With ωB97M-V//ωB97X-D3(BJ), we obtain for the gas-phase dissociation MoCpBr⁻ → MoBr⁻ + Cp (remark: not checked against measurements) an E_diss at 0 K of 3.54 eV. With ωB97M-V//ωB97X-D3(BJ), we obtain for the gas-phase dissociation MgEt2⁻ → MgEt + C2H5⁻ (remark: not checked against measurements) an E_diss at 0 K of 2.68 eV.